Calculated properties

PBEsol predicts that a single W adatom on bare MgO(100) (remark: the same calculation in r2SCAN+rVV10 missed its lab check on metal adatoms) has an Ead, free-atom reference (negative for exothermic adsorption) of -1.648 eV.
PBEsol predicts that one Co adatom on 0.25 ML C/Ru(0001) (remark: the same calculation in r2SCAN+rVV10 missed its lab check on metal adatoms; the added element's arrangement is assumed) has an Ead, free-atom reference (negative for exothermic adsorption) of -4.820 eV.
PBEsol predicts that an isolated W adatom on Cu(100) under 1.5% biaxial compressive strain (remark: the same calculation in r2SCAN+rVV10 missed its lab check on metal adatoms; functionals disagree on its spin) has an Ead, free-atom reference (negative for exothermic adsorption) of -4.135 eV.
RPBE predicts that a single Cu adatom on W(110) with 0.25 ML Bi substituted into the top layer (remark: the same calculation in r2SCAN+rVV10 missed its lab check on metal adatoms; the adatom is metastable, as it's lower once it enters or rearranges the surface; the added element's arrangement is assumed) has an Ead, free-atom reference (negative for exothermic adsorption) of -2.637 eV.
r2SCAN+rVV10 gives a single Ru adatom on Mo(110) with 0.25 ML Ta substituted into the top layer (remark: this method missed its lab check on metal adatoms; the added element's arrangement is assumed) an Ead, free-atom reference (negative for exothermic adsorption) of -6.231 eV.
r2SCAN+rVV10 gives a single Mo adatom on Co(0001) with 0.25 ML Ge substituted into the top layer (remark: this method missed its lab check on metal adatoms; functionals disagree on its spin; the added element's arrangement is assumed) an Ead, free-atom reference (negative for exothermic adsorption) of -2.521 eV.
RPBE gives an isolated W adatom on Rh(111) (remark: the same calculation in r2SCAN+rVV10 missed its lab check on metal adatoms) an Ead, free-atom reference (negative for exothermic adsorption) of -5.911 eV.
rev-vdW-DF2 predicts that a single Nb adatom on a clean TiN(111) slab terminated by Ti (remark: the same calculation in r2SCAN+rVV10 missed its lab check on metal adatoms; the program warned about an electronic state) has an Ead, free-atom reference (negative for exothermic adsorption) of -5.751 eV.
RPBE predicts that a single Mo adatom on Ta(110) under 3% of biaxial compression (remark: the same calculation in r2SCAN+rVV10 missed its lab check on metal adatoms) has an Ead, free-atom reference (negative for exothermic adsorption) of -4.673 eV.
r2SCAN+rVV10 predicts that the gold adatom on graphene (remark: this method missed its lab check on metal adatoms) has an Ead, free-atom reference (negative for exothermic adsorption) of -0.500 eV.
r2SCAN+rVV10 predicts that an individual Mn adatom on the (2×1) reconstruction of Si(100) with all dimer atoms singly Cl-terminated (remark: this method missed its lab check on metal adatoms; the adatom is metastable, as it's lower once it enters or rearranges the surface; may depend on the cell and k-mesh) has an Ead, free-atom reference (negative for exothermic adsorption) of -1.647 eV.
r2SCAN+rVV10 predicts that an isolated O adatom on Ir(111) (remark: not checked against measurements) has an Ead, free-atom reference (negative for exothermic adsorption) of -4.705 eV.
r2SCAN+rVV10 gives an isolated Cl adatom on Ni(111) (remark: not checked against measurements) an Ead, free-atom reference (negative for exothermic adsorption) of -3.964 eV.